{"formula": "freestanding ZrO2 membrane with (101) faces and 6 cation layers, derived from the tetragonal P42/nmc polymorph", "case": "indexing cell: 3.6 × 3.6 × 5.2 Å, surfaces: bare, defects per 45 Å² cell: 2 Ga_Zr and 1 V_O, dopant position: outermost cation layer", "xc": "r2SCAN+rVV10", "remark": "not checked against measurements", "mean effective coordination number of Ga": 4.35, "mean bond length of Ga [Å]": 1.905, "mean Bader charge of Ga [e]": 1.91, "shortest distance from Ga to Ga [Å]": 2.95, "shortest distance from Ga to O vacancy [Å]": 1.91, "mean change in the bond vectors far from the dopants [Å]": 0.02}
{"formula": "the reaction CH3CH2I* → C2H5* + I* on Ru(0001) precovered with 2.5 acac per nm²", "case": "1.59 nm² cell, acac: acetylacetonate", "xc": "r2SCAN+rVV10//rev-vdW-DF2", "remark": "the same calculation in rev-vdW-DF2 missed its lab check on clean surfaces' barriers", "activation barrier from the adsorbed reactant [eV]": 0.22, "reverse activation barrier from the separately adsorbed products [eV]": 1.07}
{"formula": "pristine (110) facet of rutile-type TiO2", "case": "C atom (in C3H9Si; bonded to 3 H and Si; C-Si 1.88 Å) of reacted SiMe3Cl (split into C3H9Si (on O) and Cl (on Ti)), surface coverage 0.87 nm⁻²", "xc": "PBEsol ΔSCF on r2SCAN+rVV10 geometries", "remark": "its lab check passed, but had no case like this; other products may be lower", "core-level C 1s binding energy (from the vacuum level of the adsorbate-free surface, calibrated to one measured line) [eV]": 289.52}
{"formula": "Si(100)-(2×1), with one F on each dimer atom", "case": "Hf atom (in C9H17HfN2; bonded to 2 N and 5 C, and to F of the surface) of reacted HfCp(NMe2)3 (split into C9H17FHfN2 (with F from the slab, with no bond to the surface) and C2H6N (on Si)), coverage 0.85 per nm²", "xc": "r2SCAN+rVV10", "remark": "other products may be lower", "shortest bond length Hf-N [Å]": 2.01, "longest bond length Hf-N [Å]": 2.04, "shortest bond length Hf-C [Å]": 2.48, "longest bond length Hf-C [Å]": 2.55, "bond length Hf-F (to the surface) [Å]": 1.99, "height above the adsorbate-free surface's top heavy atom [Å]": 2.5}
{"formula": "amorphous InGaZnO_x (In/Ga/Zn molar ratio 3/2/1)", "case": "O atom (bonded to 3 In and 1 Zn; 2.58 Å from the defect) at an O vacancy (charge 0; the missing O was bonded to 1 In, 1 Ga and 2 Zn; nearest metals Ga at 1.7 Å, Zn at 2.0 Å, In at 2.4 Å, Zn at 2.5 Å and Ga at 3.2 Å)", "xc": "LAK on r2SCAN geometries", "remark": "such values missed their lab check; a learned potential made the glass", "quadrupole coupling C_Q of ¹⁷O [MHz]": -2.62}
{"formula": "InAlP2", "sg": "P-4m2", "case": "W on Al's site, in the growth that favours it most, with chemical potentials relative to the elements of -0.09 eV for W and -0.74 eV for Al", "xc": "r2SCAN with HSE06 band edges", "remark": "the defect may not keep this charge in a larger cell; not checked against measurements", "formation energy with Fermi level at valence band top (charge +3) [eV]": 1.71}
{"formula": "(010)-oriented β-Ga2O3 with a hydroxylated surface (terminal OH: 5.8 × 10¹⁴ cm⁻², bridging OH: 5.8 × 10¹⁴ cm⁻²)", "case": "surface O atom (bonded to H, and to O of the adsorbate; 0.2 Å above the adsorbate-free surface's top heavy atom) beside reacted atomic O (turned into HO2 (with OH from the slab, on Ga)), surface coverage 0.73 nm⁻²", "xc": "r2SCAN on r2SCAN+rVV10 geometries", "remark": "other products may be lower", "Bader charge of O (ground state) [e]": -0.68}
{"formula": "Hf-O bond breaking by F⁻(aq) in HfO2 modeled as a HfF3-OHf(OH)3 cluster", "case": "plus 3 explicit H2O, etchant conc. 1 M, route beginning with attachment of the incoming group to the metal", "xc": "ωB97M-V/SMD//B3LYP-D4", "remark": "this method missed its lab check; the metal has fewer neighbors than in many solids, so may react far more easily than its film; the metal may hold too few waters; ωB97M-V's barriers on metals are below measured ones; forms with a further bridge, which can be much lower, were left out", "gas-phase electronic part of the Gibbs energy barrier at 25 °C [kJ/mol]": 43.5, "continuum solvation part of the Gibbs energy barrier at 25 °C [kJ/mol]": 31.6, "zero-point part of the Gibbs energy barrier at 25 °C [kJ/mol]": -2.0, "thermal enthalpy part of the Gibbs energy barrier at 25 °C [kJ/mol]": -0.3, "entropic (-TΔS) part of the Gibbs energy barrier at 25 °C [kJ/mol]": -0.9}
{"formula": "ZnTe", "case": "Al atom occupying a Zn lattice site complexed with a N atom occupying a Te lattice site, charge 0, C3v symmetry, local vibrational mode: the 3rd highest of 4 found about its light atoms", "xc": "r2SCAN meta-GGA", "remark": "further local modes may be missing", "harmonic wavenumber [cm-1]": 298, "harmonic wavenumber (64-site cell, one k-point) [cm-1]": 300, "harmonic wavenumber (¹⁵N in place of ¹⁴N at the defect's N) [cm-1]": 296}
{"formula": "In-Ga-O in the amorphous phase (In:Ga at. ratio 2:1)", "case": "O atom (bonded to 3 In and 1 Ga; 2.93 Å from the defect) at interstitial H (charge -1; as a hydroxyl; nearest metals In at 2.5 Å, In at 2.6 Å, In at 2.7 Å, Ga at 2.8 Å and Ga at 3.1 Å)", "xc": "r2SCAN meta-GGA", "remark": "such values missed their lab check; a learned potential made the glass; metals trap two of the electrons, and in HSE06 such forms are almost never as stable as charge +1; includes a lasting rearrangement of the glass", "quadrupole coupling C_Q of ¹⁷O [MHz]": 2.59, "field-gradient asymmetry η": 0.82}
{"formula": "uncoated GaN(10-10) substrate", "case": "ordered monolayer of the carboxylic acid C3H6O2 (R-COOH → RCOO* + H*, R = ethyl, H* on a surface anion), 2-molecule cell, 2.43 molecules/nm²", "xc": "r2SCAN+rVV10 on rev-vdW-DF2 geometries", "remark": "this kind of calculation missed its lab check; such changes were mostly too negative", "change in work function on coating (the step in the vacuum level, with no band bending) [eV]": -1.36}
{"formula": "the gas-phase dissociative ionization e⁻ + MgCp(NEt2) → MgCp + NEt2⁺ (rearranged) + 2 e⁻", "xc": "B2GP-PLYP-D3(BJ)//ωB97X-D3(BJ)", "remark": "not checked against measurements", "thermochemical threshold energy at 0 K [eV]": 8.10}
{"formula": "GaAs", "sg": "F-43m", "case": "gold on the gallium sublattice at the As-core 30° Shockley partial dislocation, Burgers vector 1/6⟨112⟩, line along ⟨110⟩, glide plane (111), core structure: glide set, with its core atoms paired along the line, one defect per 16.0 Å of line", "xc": "r2SCAN meta-GGA", "remark": "this method missed its lab check in Si; includes the potential of a charged line, which depends on the cell", "binding energy to the dislocation (positive if they attract, charge -1) [eV]": 1.07}
{"formula": "BAs", "sg": "F-43m", "case": "germanium on the boron sublattice at the As-core 30° Shockley partial dislocation, Burgers vector 1/6⟨112⟩, line along ⟨110⟩, glide plane (111), core structure: glide set, with its core atoms paired along the line, one defect per 13.5 Å of line", "xc": "r2SCAN meta-GGA", "remark": "this method missed its lab check in Si; includes the potential of a charged line, which depends on the cell", "binding energy to the dislocation (positive if they attract, Fermi level 0.11 eV above the valence band) [eV]": 0.50, "binding energy to the dislocation (positive if they attract, Fermi level 0.7 eV above the valence band) [eV]": 0.90}
{"formula": "reaction H2* → 2 H* on Al-terminated RuAl(100) precovered with 7.4 CH3 per nm²", "case": "1.07 nm² surface supercell", "xc": "harmonic transition-state theory on rev-vdW-DF2", "remark": "this method missed its lab check on clean surfaces' barriers; a stray imaginary mode, so a lower structure may lie near", "log10 of the forward rate constant in s⁻¹ (200 °C)": -0.5, "log10 of the forward rate constant in s⁻¹ (300 °C)": 1.1, "log10 of the forward rate constant in s⁻¹ (400 °C)": 2.3}
{"formula": "surface step NH3* + O* ⟶ NH2* + OH* on NiAl(100) terminated by Al", "xc": "RPBE//rev-vdW-DF2", "remark": "not checked against measurements", "reaction energy (each species adsorbed separately) [eV]": -0.48}
{"formula": "cubic diamond (C)", "case": "substitutional B impurity complexed with a substitutional Ge impurity, charge +1, atom: C with 1 B at 1.53 Å and 3 C at 1.53 to 1.60 Å, 1.5 Å from the defect", "xc": "r2SCAN ΔSCF", "remark": "such values missed their lab check; one k-point can split like atoms by about 0.3 eV", "core-level C 1s binding-energy shift (relative to the perfect crystal) [eV]": 0.33, "initial-state part of the C 1s shift (relative to the perfect crystal) [eV]": 0.55, "final-state (screening) part of the C 1s shift (relative to the perfect crystal) [eV]": -0.22}
{"formula": "C-type Sc2O3", "case": "F atom occupying an O lattice site complexed with a N atom occupying an O lattice site, charge -1, C1 symmetry, atom: the defect's F, with 4 Sc as neighbours", "xc": "r2SCAN meta-GGA", "single-atom (Einstein) wavenumber (stiffest axis, with all other atoms held) [cm-1]": 407, "single-atom (Einstein) wavenumber (middle axis, with all other atoms held) [cm-1]": 290, "single-atom (Einstein) wavenumber (softest axis, with all other atoms held) [cm-1]": 211}
{"formula": "amorphous InGaZnO_x (In/Ga/Zn molar ratio 1/1/2)", "case": "O atom (bonded to 2 Ga and 1 Zn; 3.74 Å from the defect) at interstitial H (charge -1; as H on metal; nearest metals Ga at 1.6 Å, In at 2.2 Å, Zn at 2.6 Å, Zn at 2.7 Å and Ga at 3.6 Å)", "xc": "LAK on r2SCAN geometries", "remark": "such values missed their lab check; a learned potential made the glass; usually not the lowest form at this charge; includes a lasting rearrangement of the glass", "quadrupole coupling C_Q of ¹⁷O [MHz]": 3.85}
{"formula": "ZnInGaO4", "sg": "R3m", "case": "Er atom occupying a Zn lattice site, ordered model, q = +1, n_def = 1×10²⁰ cm⁻³, without phonon-carrier scattering", "xc": "r2SCAN + T-matrix and Boltzmann transport", "remark": "this method missed its lab check on dopants that give free carriers; the real, disordered material conducts heat much less well", "mean phonon-defect scattering rate from the mass change alone (1.5 THz) [ns⁻¹]": 2.6}
{"formula": "near-interface V_P, fully strained (pseudomorphic) In0.5Ga0.5P on GaAs(001)", "case": "3.5 Å into the In0.5Ga0.5P from interface 1, at a site bonded to 2 Ga + 2 In, Fermi level at the VBM of GaAs, against black P", "xc": "HISS", "remark": "one site in one model; includes a wider rearrangement of the stack; not converged with the cell's size; not checked against measurements", "formation energy (charge -3) [eV]": 7.66}
{"formula": "the aqueous cleavage of the Si-N bond of SiF3-N(SiH3)2 (a cluster model of silicon nitride) by HF2⁻", "case": "6 further explicit waters, etchant at 1 mol/L, an alternative to the lowest path found, associative path", "xc": "r2SCAN-D4/SMD//B3LYP-D4", "remark": "this method missed its lab check; rough, as a constrained structure stands in for a saddle; ωB97M-V's Si-N barriers are far below those from measured etch rates", "Gibbs energy barrier at 25 °C (largest rise from the reactants or any minimum reached first) [kJ/mol]": 39.2}
{"formula": "amorphous InGaZnO_x (In/Ga/Zn molar ratio 2/1/3)", "case": "O atom (neighbours Ga at 1.87 Å (which has 4 O), Zn at 2.03 Å (4 O), In at 2.06 Å (3 O), Zn at 2.17 Å (4 O); 3.27 Å from the defect) at an O vacancy (charge +2; the missing O was bonded to 2 In and 2 Zn; nearest metals In at 2.4 Å, In at 2.4 Å, Zn at 2.6 Å, Zn at 3.4 Å and Zn at 3.5 Å), 1 eV line broadening, absolute energy scale set by the measured peak of ZnO", "xc": "LAK with a full core hole on r2SCAN geometries", "remark": "such values missed their lab check; a learned potential made the glass", "onset of the O K-edge absorption (where the cross-section reaches 0.25 Mb) [eV]": 530.75, "centroid of the O K-edge absorption (over 528 to 548 eV) [eV]": 538.54, "peak energy of the O K-edge absorption (1st of 4 peaks) [eV]": 531.1, "peak energy of the O K-edge absorption (2nd of 4 peaks) [eV]": 534.3, "peak energy of the O K-edge absorption (3rd of 4 peaks) [eV]": 537.6, "peak energy of the O K-edge absorption (4th of 4 peaks) [eV]": 541.0}
{"formula": "one Zr atom filling a single W vacancy 5.1 Å beneath the Si-terminated (112) facet of tetragonal-phase WSi2", "xc": "BEEF-vdW on rescaled rev-vdW-DF2 geometries", "remark": "the same calculation in rev-vdW-DF2 missed its lab check on pure metals", "substitution energy (Zr taken from solid Zr, W returned to solid W) [eV]": 0.41}
{"formula": "S at the Σ9 (114)[1-10] symmetric tilt grain boundary in bcc W", "case": "interstitial, 2.35 solute atoms per nm²", "xc": "r2SCAN + Landauer transport", "remark": "this method missed its lab check on pure metals' clean boundaries; may not be converged", "specific resistance added to the clean boundary's [fΩ m²]": 0.28, "specific resistance [fΩ m²]": 1.60, "mean electron reflection probability [%]": 58.2, "Landauer conductance per area [×10¹⁵ S/m²]": 0.3634}
{"formula": "Ge at the coincidence interface of Ru(0001) with N-terminated TiN(111)", "case": "one solute atom per 1.01 nm², matched at 16:13 surface cells, rotated by 13.9°, TiN strained by 0.3% and 0.3%", "xc": "RPBE", "remark": "not checked against measurements; an idealized interface, with no sites tried inside the TiN", "segregation energy from a substitutional site in bulk Ru (negative if bound) (most stable site) [eV]": -0.32}
{"formula": "AlI3 on Al-terminated θ-CuAl2(001) with 6.8 preadsorbed I atoms per nm²", "case": "1.46 nm² surface supercell", "xc": "rev-vdW-DF2", "remark": "this method missed its lab check on clean surfaces; the surface itself rearranges; an adsorbed state may be short-lived; it binds differently on the clean surface", "change in adsorption energy from the clean surface (positive if weaker) [eV]": 1.66}
{"formula": "amorphous InGaZnO_x (In/Ga/Zn molar ratio 1/3/6)", "case": "O atom (neighbours Ga at 1.85 Å (which has 5 O), Zn at 1.93 Å (4 O), Ga at 1.96 Å (5 O)), non-defective cell, melt-quench realization 5, spectrum broadened by 1 eV, photon energies calibrated using the experimental ZnO peak", "xc": "r2SCAN with a full core hole", "remark": "such values missed their lab check; a learned potential made the glass", "onset of the O K-edge absorption (where the cross-section reaches 0.25 Mb) [eV]": 531.97, "centroid of the O K-edge absorption (over 528 to 548 eV) [eV]": 539.07, "peak energy of the O K-edge absorption (1st of 4 peaks) [eV]": 533.5, "peak energy of the O K-edge absorption (2nd of 4 peaks) [eV]": 535.0, "peak energy of the O K-edge absorption (3rd of 4 peaks) [eV]": 542.1, "peak energy of the O K-edge absorption (4th of 4 peaks) [eV]": 547.3}
{"formula": "monoclinic HfO2", "sg": "P2_1/c", "case": "Nb atom occupying a Hf lattice site complexed with a missing O atom, charge -1, spin 1, on the O site with 4 Hf at a mean 2.20 Å, about C1 symmetry, nucleus: Hf with 7 O at 2.04 to 2.26 Å, 3.41 Å from the atom with the most spin", "xc": "HSE06 hybrid DFT", "remark": "hardly checked against measurements for such a metal; the isotropic part lacks core polarization", "isotropic ¹⁷⁷Hf hyperfine coupling a [MHz]": 8.85, "axial ¹⁷⁷Hf hyperfine coupling b (A∥ = a + 2b) [MHz]": -0.20}
{"formula": "self-trapped holes (a peroxide at charge +2) in amorphous Ga-Zn oxide (Ga:Zn = 1:1)", "case": "on atoms within a few Å of an O site at the top of the valence band, originally bonded to Ga at 1.99 Å, Zn at 2.00 Å, Zn at 2.04 Å, Ga at 2.05 Å, Fermi level at the conduction band minimum, against the perfect film", "xc": "DD-PBE0", "remark": "a learned potential made the glass; not checked against measurements, and a related check on crystals missed; one site in one model", "formation energy (charge +2) [eV]": 5.17}
{"formula": "third intermediate in the aqueous cleavage of the Hf-O bond of HfF3-OSi(OH)3 (a cluster model of a silicate of Hf) by HF2⁻", "case": "3 further explicit waters, etchant at 1 mol/L, a path on which the metal first binds the new group; at this point: with the bond whole and a new group other than water on the metal", "xc": "ωB97M-V/SMD//B3LYP-D4", "Hf-O Wiberg bond order (bond to the leaving group)": 0.33, "intrinsic atomic orbital charge on the central Hf [e]": 1.89, "intrinsic atomic orbital charge on the leaving O [e]": -0.88}
{"formula": "amorphous Al2O3 on β-Ga2O3(-201)", "case": "O atom (bonded to 3 Al at 1.77 to 1.83 Å; 3.6 Å from the defect's centre; 1.0 Å into the amorphous Al2O3 from the interface) at interstitial H (charge -1; 1.1 Å into the amorphous Al2O3 from the interface) in a stack", "xc": "r2SCAN ΔSCF on HSE06 geometries", "remark": "atoms' shifts narrowly missed their lab check; one small model of the interface; the glass has partly ordered", "core-level O 1s binding-energy shift (relative to the same atom without the defect) [eV]": -0.23}